Simulation summary

With r²SCAN+rVV10, we obtain for the (102) surface plane of zinc silicon diarsenide (space group #112) (remark: may be polar) a specific surface energy of 0.9 J/m^2.
Calculations on the (10-12) surface of Sc2BeBSe (space group P-6m2) with r²SCAN yield a specific surface energy of 1.4 J/m^2.
Calculations on the (001) surface plane of CaMg2Sb2 (space group #43) with r²SCAN+rVV10 yield a specific surface energy of 0.6 J/m^2.
With r²SCAN, we obtain for the (111) surface of MgPtTeO6 (space group P42nm) (remark: may be polar) a specific surface energy of 1.7 J/m^2.
Calculations on the (103) surface plane of LaZnSbO (space group #129) with r²SCAN+rVV10 (remark: may be polar) yield a specific surface energy of 0.9 J/m^2.
Calculations on the (130) surface of CoAsO4 (space group Cmmm) (no spin) with r²SCAN yield a specific surface energy of 1.5 J/m^2.
Calculations on the (041) surface plane of CaRhSn2 (space group #63) with r²SCAN yield a specific surface energy of 0.8 J/m^2.
With r²SCAN+rVV10, we obtain for the (210) surface of Ba3Sn2O5S2 (space group P4/mmm) a specific surface energy of 1.1 J/m^2.
With r²SCAN+rVV10, we obtain for the (110) surface of Tl2SrTe2 (space group P4/nmm) a specific surface energy of 0.4 J/m^2.
With r²SCAN, we obtain for the (110) surface plane of L12 CoNi3 a specific surface energy of 2.5 J/m^2.
Calculations on the (010) surface of Ga5P3Se3 (space group Pc) with r²SCAN+rVV10 yield a specific surface energy of 0.5 J/m^2.
Calculations on the (101) surface plane of NaCa2Zn4N4F (space group #11) with r²SCAN yield a specific surface energy of 0.8 J/m^2.
With r²SCAN+rVV10, we obtain for the (100) surface plane of monoclinic arsenic(III) telluride a specific surface energy of 0.2 J/m^2.
Calculations on the (01-12) surface plane of Tl2NiMnO6 (space group #146) with r²SCAN+U (remark: may be polar) yield a specific surface energy of 1.3 J/m^2.
With r²SCAN, we obtain for the (100) surface plane of gallium(III) phosphide (space group #136) a specific surface energy of 0.6 J/m^2. Experimentally, GaP (F-43m) has a surface energy of 2.6 J/m² (single crystal, (100) face, indentation bend fracture).
With r²SCAN, we obtain for the (331) surface plane of ordered W0.75Mo0.25 (space group #225) a specific surface energy of 3.6 J/m^2.